First-principles data

We ran r²SCAN on Ge2Ru (space group P4/mmm) (same cell size and shape as RuSi2) and found that its mean nearest-neighbor separation is 2.368 Å and its ⟨d_NN⟩ (Ge site, 5-fold coordination) is 2.460 Å.